DFT results

Mg2SnN in P63/mmc
functional: DFT (r2SCAN)
nearest neighbours (Mg–N): 2.12 Å
nearest neighbours (Sn–Sn): 3.22 Å

Sr2AuIn in P4/mmm
functional: DFT (r2SCAN)
nearest neighbours (Sr–Au): 3.31 Å
nearest neighbours (Sr–In): 3.52 Å

Sr$_3$CoNbO$_7$ in Aea2
functional: r2SCAN+U
nearest neighbours (Co–O): 1.86 Å
nearest neighbours (Nb–O): 1.89 Å
nearest neighbours (Sr–O): 2.34 Å

Ca$_2$Ag$_5$Zn$_2$Al in P4/mbm
functional: DFT (r2SCAN)
nearest neighbours (Ag–Zn): 2.58 Å
nearest neighbours (Ag–Al): 2.83 Å
nearest neighbours (Ca–Zn): 2.88 Å